compound & symmetry & theory & result \\
\hline
Y2InGe2 & P4/mbm & DFT-r2SCAN & lightness in the CIE L*a*b* color space 77; CIE 1976 a* coordinate 5; colour coordinate b* -2; CIELAB chroma C* 6 \\
Ba2RhCuSb2 & P-6m2 & DFT-HSE06 & theoretical bandgap 0.00 eV \\